First-principles data

Au4Sn5Bi (Immm) by DFT-r2SCAN -> electrons per atom (filled shells, Bi 6s) 1.9, band centre from the Fermi level (filled shells, Bi 6s) -10.94 eV, electrons per atom (filled shells, Bi 6p) 3.2, band centre from the Fermi level (filled shells, Bi 6p) -2.58 eV
Cu14 Mn1 Rh1 (Amm2, #38) by DFT-r2SCAN -> electrons per atom (filled shells, Mn 3d) 5.6, band centre from the Fermi level (filled shells, Mn 3d) -3.22 eV, electrons per atom (filled shells, Rh 4d) 8.7, band centre from the Fermi level (filled shells, Rh 4d) -2.49 eV, electrons per atom (filled shells, Cu 3d) 9.8, band centre from the Fermi level (filled shells, Cu 3d) -2.96 eV
Co14 Fe1 Ge1 (P4/mmm, #123) by DFT-r2SCAN -> electrons per atom (filled shells, Fe 3d) 6.7, band centre from the Fermi level (filled shells, Fe 3d) -3.03 eV, electrons per atom (filled shells, Co 3d) 7.8, band centre from the Fermi level (filled shells, Co 3d) -2.87 eV, electrons per atom (filled shells, Ge 4s) 1.5, band centre from the Fermi level (filled shells, Ge 4s) -10.17 eV
As4 Ca3 P2 Sr3 (P-62m, #189) by r2SCAN+rVV10 -> electrons per atom (filled shells, As 4s) 1.7, band centre from the valence band top (filled shells, As 4s) -10.29 eV, electrons per atom (filled shells, As 4p) 4.5, band centre from the valence band top (filled shells, As 4p) -2.18 eV, electrons per atom (filled shells, P 3p) 4.5, band centre from the valence band top (filled shells, P 3p) -2.38 eV
Cs2 Ge3 O9 Ti1 (P6_3/m, #176) by DFT-r2SCAN -> electrons per atom (filled shells, Cs 5p) 5.9, band centre from the valence band top (filled shells, Cs 5p) -6.04 eV, electrons per atom (filled shells, Ti 3d) 1.9, band centre from the valence band top (filled shells, Ti 3d) -2.87 eV, electrons per atom (filled shells, Ge 4s) 0.5, band centre from the valence band top (filled shells, Ge 4s) -7.18 eV
K4 O12 Pb1 U3 (Im-3m, #229) by DFT-r2SCAN -> electrons per atom (filled shells, U 6d) 1.7, band centre from the valence band top (filled shells, U 6d) -3.52 eV, electrons per atom (filled shells, U 5f) 2.5, band centre from the valence band top (filled shells, U 5f) -2.32 eV, electrons per atom (filled shells, O 2p) 4.6, band centre from the valence band top (filled shells, O 2p) -2.50 eV
In4 La9 (I4/m, #87) by DFT-r2SCAN -> electrons per atom (filled shells, In 5p) 2.1, band centre from the Fermi level (filled shells, In 5p) -1.31 eV
Ag5 Ba3 (Cmcm, #63) by DFT-r2SCAN -> electrons per atom (filled shells, Ba 5p) 6.0, band centre from the Fermi level (filled shells, Ba 5p) -14.29 eV, electrons per atom (filled shells, Ag 4d) 9.9, band centre from the Fermi level (filled shells, Ag 4d) -4.90 eV
Ga3 Ir4 La2 Zr1 (P-4m2, #115) by DFT-r2SCAN -> electrons per atom (filled shells, Ir 5d) 8.0, band centre from the Fermi level (filled shells, Ir 5d) -2.68 eV, electrons per atom (filled shells, Ga 4s) 1.2, band centre from the Fermi level (filled shells, Ga 4s) -7.11 eV, electrons per atom (filled shells, Ga 4p) 2.2, band centre from the Fermi level (filled shells, Ga 4p) -3.17 eV
Ca2 Pt1 Sn1 (P2_1/m, #11) by DFT-r2SCAN -> electrons per atom (filled shells, Pt 5d) 9.4, band centre from the Fermi level (filled shells, Pt 5d) -2.88 eV, electrons per atom (filled shells, Sn 5s) 1.6, band centre from the Fermi level (filled shells, Sn 5s) -7.44 eV, electrons per atom (filled shells, Sn 5p) 3.8, band centre from the Fermi level (filled shells, Sn 5p) -1.99 eV
P1 Zn1 Zr4 (P4/mcc, #124) by DFT-r2SCAN -> electrons per atom (filled shells, Zr 4d) 3.2, band centre from the Fermi level (filled shells, Zr 4d) -1.42 eV, electrons per atom (filled shells, Zn 3d) 9.9, band centre from the Fermi level (filled shells, Zn 3d) -7.04 eV, electrons per atom (filled shells, P 3p) 3.6, band centre from the Fermi level (filled shells, P 3p) -4.16 eV
B2 Hf2 In1 Ru5 (P4/mbm, #127) by DFT-r2SCAN -> electrons per atom (filled shells, In 5p) 2.2, band centre from the Fermi level (filled shells, In 5p) -3.19 eV, electrons per atom (filled shells, B 2p) 2.4, band centre from the Fermi level (filled shells, B 2p) -4.02 eV
Au1 Cu4 Th1 (F-43m, #216) by DFT-r2SCAN -> electrons per atom (filled shells, Th 6d) 3.4, band centre from the Fermi level (filled shells, Th 6d) -3.24 eV, electrons per atom (filled shells, Th 5f) 0.6, band centre from the Fermi level (filled shells, Th 5f) -2.41 eV, electrons per atom (filled shells, Cu 3d) 9.7, band centre from the Fermi level (filled shells, Cu 3d) -3.22 eV
BaPbGeS4 (P21/m) by r2SCAN+rVV10 -> electrons per atom (filled shells, Ba 5p) 6.0, band centre from the valence band top (filled shells, Ba 5p) -12.08 eV, electrons per atom (filled shells, Pb 6s) 2.0, band centre from the valence band top (filled shells, Pb 6s) -6.44 eV, electrons per atom (filled shells, Pb 6p) 1.4, electrons per atom (filled shells, Ge 4s) 1.2
Na1 Pu1 Sr2 Te4 (P2/m, #10) by r2SCAN+rVV10 -> electrons per atom (filled shells, Pu 6d) 2.1, electrons per atom (filled shells, Pu 5f) 5.3, band centre from the valence band top (filled shells, Pu 5f) -0.82 eV, electrons per atom (filled shells, Te 5s) 1.7, band centre from the valence band top (filled shells, Te 5s) -10.17 eV, electrons per atom (filled shells, Te 5p) 5.0
Ge1 O8 Si3 (P3_221, #154) by DFT-r2SCAN -> electrons per atom (filled shells, Ge 4s) 0.5, band centre from the valence band top (filled shells, Ge 4s) -7.95 eV, electrons per atom (filled shells, Ge 4p) 1.0, band centre from the valence band top (filled shells, Ge 4p) -4.39 eV, electrons per atom (filled shells, Si 3p) 0.9, band centre from the valence band top (filled shells, Si 3p) -4.33 eV
O3 Sr1 Zn2 (Immm, #71) by DFT-r2SCAN -> electrons per atom (filled shells, Zn 3d) 9.9, band centre from the valence band top (filled shells, Zn 3d) -5.18 eV, electrons per atom (filled shells, O 2p) 5.4, band centre from the valence band top (filled shells, O 2p) -2.82 eV
Ag1 Ba3 Zn3 (C2/m, #12) by DFT-r2SCAN -> electrons per atom (filled shells, Ba 5p) 6.0, band centre from the Fermi level (filled shells, Ba 5p) -14.26 eV, electrons per atom (filled shells, Ag 4d) 9.9, band centre from the Fermi level (filled shells, Ag 4d) -5.04 eV, electrons per atom (filled shells, Zn 3d) 10, band centre from the Fermi level (filled shells, Zn 3d) -7.39 eV
C13H11BF2N2O (P-1, #2) by r2SCAN+rVV10 -> electrons per atom (filled shells, O 2p) 4.6, band centre from the valence band top (filled shells, O 2p) -4.81 eV, electrons per atom (filled shells, N 2p) 3.5, band centre from the valence band top (filled shells, N 2p) -4.15 eV, electrons per atom (filled shells, F 2p) 5.5, band centre from the valence band top (filled shells, F 2p) -4.65 eV
H6 K2 Rb1 Rh1 (Fm-3m, #225) by DFT-r2SCAN -> electrons per atom (filled shells, Rb 4p) 6.0, band centre from the valence band top (filled shells, Rb 4p) -10.74 eV, electrons per atom (filled shells, K 3p) 6.0, band centre from the valence band top (filled shells, K 3p) -13.21 eV, electrons per atom (filled shells, Rh 4d) 8.3, band centre from the valence band top (filled shells, Rh 4d) -0.86 eV
EuOI (P4/nmm) by r2SCAN+rVV10 -> electrons per atom (filled shells, I 5p) 5.2, band centre from the Fermi level (filled shells, I 5p) -1.43 eV
Ga8 Ni4 Y1 (I4/mmm, #139) by DFT-r2SCAN -> electrons per atom (filled shells, Ga 4p) 2.2, band centre from the Fermi level (filled shells, Ga 4p) -4.47 eV
Zr2NbAu (P4/mmm) by DFT-r2SCAN -> electrons per atom (filled shells, Zr 4d) 3.1, band centre from the Fermi level (filled shells, Zr 4d) -1.68 eV, electrons per atom (filled shells, Nb 4d) 4.4, band centre from the Fermi level (filled shells, Nb 4d) -1.29 eV, electrons per atom (filled shells, Au 5d) 9.5, band centre from the Fermi level (filled shells, Au 5d) -5.33 eV
Ba1 In3 Pt1 (P4/nmm, #129) by DFT-r2SCAN -> electrons per atom (filled shells, In 5p) 2.2, band centre from the Fermi level (filled shells, In 5p) -2.82 eV
Co1 F6 Pd1 (R-3, #148) by r2SCAN+U -> electrons per atom (filled shells, Co 3d) 7.0, band centre from the valence band top (filled shells, Co 3d) -2.35 eV, electrons per atom (filled shells, Pd 4d) 7.6, band centre from the valence band top (filled shells, Pd 4d) -3.92 eV, electrons per atom (filled shells, F 2p) 5.6, band centre from the valence band top (filled shells, F 2p) -3.70 eV
Co1 Ni1 O6 Pu1 (P-31c, #163) by r2SCAN+U -> electrons per atom (filled shells, Ni 3d) 8.1, band centre from the valence band top (filled shells, Ni 3d) -3.02 eV, electrons per atom (filled shells, Co 3d) 7.1, band centre from the valence band top (filled shells, Co 3d) -2.67 eV, electrons per atom (filled shells, Pu 6d) 1.5, band centre from the valence band top (filled shells, Pu 6d) -4.51 eV
Au3Ge2Sb2 (P-1) by DFT-r2SCAN -> electrons per atom (filled shells, Au 5d) 9.6, band centre from the Fermi level (filled shells, Au 5d) -4.96 eV, electrons per atom (filled shells, Ge 4s) 1.8, band centre from the Fermi level (filled shells, Ge 4s) -8.14 eV, electrons per atom (filled shells, Ge 4p) 2.6, band centre from the Fermi level (filled shells, Ge 4p) -3.66 eV
K8I4BrCl3 (R-3m) by r2SCAN+rVV10 -> electrons per atom (filled shells, K 3p) 6.0, band centre from the valence band top (filled shells, K 3p) -12.31 eV, electrons per atom (filled shells, I 5p) 5.7, band centre from the valence band top (filled shells, I 5p) -0.64 eV, electrons per atom (filled shells, Br 4p) 5.8, band centre from the valence band top (filled shells, Br 4p) -1.46 eV
Se3 Sn3 Te1 (P2_1/m, #11) by r2SCAN+rVV10 -> electrons per atom (filled shells, Sn 5s) 1.7, band centre from the Fermi level (filled shells, Sn 5s) -6.53 eV, electrons per atom (filled shells, Sn 5p) 2.0, electrons per atom (filled shells, Te 5s) 1.8, band centre from the Fermi level (filled shells, Te 5s) -11.44 eV, electrons per atom (filled shells, Te 5p) 4.3
Ba1 Bi1 O6 Sr1 Y1 (P222, #16) by DFT-r2SCAN -> electrons per atom (filled shells, Ba 5p) 5.9, band centre from the valence band top (filled shells, Ba 5p) -10.50 eV, electrons per atom (filled shells, Y 4d) 1.3, band centre from the valence band top (filled shells, Y 4d) -2.09 eV, electrons per atom (filled shells, Bi 6s) 0.9, band centre from the valence band top (filled shells, Bi 6s) -8.14 eV
Sr2Mg5Zn12 (R-3m) by DFT-r2SCAN -> electrons per atom (filled shells, Zn 3d) 10, band centre from the Fermi level (filled shells, Zn 3d) -7.44 eV
Ag1 La8 Sn2 (C2/m, #12) by DFT-r2SCAN -> electrons per atom (filled shells, La 5d) 2.3, band centre from the Fermi level (filled shells, La 5d) -1.24 eV, electrons per atom (filled shells, La 4f) 0.1, band centre from the Fermi level (filled shells, La 4f) -0.97 eV, electrons per atom (filled shells, Ag 4d) 9.7, band centre from the Fermi level (filled shells, Ag 4d) -5.37 eV